compound & symmetry & system & theory & largest host-atom relaxation distance [angstrom] \\
\hline
FeB-type HfSi & Pnma & $\mathrm{O_{i}}^{0}$, 32-site supercell & PBEsol & 0.152 \\
Mo$_2$CB & R$\bar{3}$m & $\mathrm{C_{i}}^{0}$, 28-site supercell & LDA & 1.794 \\
intermetallic NaTh$_3$ & Pm$\bar{3}$m & $\mathrm{Th_{i}}^{0}$, 32-site supercell & r2SCAN & 3.764 \\
PtAu & R-3m & neutral Au interstitial, 32-atom cell & r2SCAN & 0.569 \\
ordered Ge$_{0.375}$Si$_{0.625}$ & Pm & $\mathrm{Si_{i}}^{0}$, 32-site supercell & PBE & 0.208 \\
ordered SrHf$_{0.5}$Zr$_{0.5}$O$_3$ & C2/m & $\mathrm{O_{i}}^{0}$, 30-site supercell & PBEsol & 0.843 \\
HfTa2Mo2C5 & C2/m & neutral C interstitial, 30-atom cell & PBE & 0.348 \\
NbWTe4 & P-6m2 & neutral interstitial Nb, 24 atoms per supercell & rev-vdW-DF2 & 1.780 \\